Simulation summary

With r2SCAN+rVV10, we obtain for P21/c Pt5Se4(001) on I4/m CsAgO(101) a closest atomic contact across the interface of 2.06 Å and an interface dipole potential step ΔV of 2.75 eV. Calculations on the Pnnm Ti<sub>2</sub>Se(100)/Fm-3m potassium iodide (100) interface with r2SCAN+rVV10 with HSE06 band edges (remark: this method failed a lab check: a barrier's change between two metals on one substrate) yield an E<sub>c</sub> − E<sub>F</sub> at the interface of 0.67 eV and an E<sub>F</sub> − E<sub>v</sub> at the interface of 4.04 eV. Calculations on the beryllium aluminate (100)–indium(101) interface with r2SCAN+rVV10 yield an equilibrium interface separation d<sub>eq</sub> of 2.19 Å. With r2SCAN+rVV10, we obtain for an Imm2 Cu<sub>2</sub>SnTe<sub>3</sub>(010)/Ia-3 dysprosium oxide (110) junction a closest atomic contact across the interface of 1.92 Å and an interface dipole potential step ΔV of 1.32 eV. Calculations on thallium in contact with indium phosphide (100) with r²SCAN yield a specific interfacial energy of 0.75 J/m2. With r2SCAN+rVV10 with HSE06 band edges, we obtain for the Pnnm iron diphosphide (010)/P2<sub>1</sub>/m titanium trisulfide (001) interface a valence band offset (FeP<sub>2</sub> relative to TiS<sub>3</sub>) of -0.46 eV and a conduction band offset (FeP<sub>2</sub> relative to TiS<sub>3</sub>) of 0.07 eV. With r2SCAN+rVV10, we obtain for Cmce CoGe2(110) on P42/mbc PdSe(001) a closest atomic contact across the interface of 2.29 Å and an interface dipole potential step ΔV of -0.66 eV. With r2SCAN+rVV10 with HSE06 band edges, we obtain for Pnma CaTiO3(100) on Ia-3 Lu2O3(110) a valence band offset (CaTiO<sub>3</sub> relative to Lu<sub>2</sub>O<sub>3</sub>) of -1.24 eV and a conduction band offset (CaTiO<sub>3</sub> relative to Lu<sub>2</sub>O<sub>3</sub>) of -3.03 eV.